| Compound | Symmetry | System | Theory | Remark | Calculated smallest direct gap [eV] |
|---|---|---|---|---|---|
| I2NbO | C2 | - | HSE06@PBE | - | 1.796 |
| Mg2O3Zn | P21/m | - | DFT (r2SCAN) | - | 4.131 |
| PdSb2 | C2/c | - | LAK | doubtful: the gap is so narrow that the bands may be crossed or inverted | 0.308 |
| CGeSi2 | P3m1 | (11-20) surface, d_slab = 6.9 Å | DFT (LDA) | doubtful: the gap is so narrow that the bands may be crossed or inverted | 0.421 |